First-principles data

Within DFT (LDA), tetragonal Ca3BN3 (space group #123) is found to have a conduction-band effective mass of 0.36 mₑ.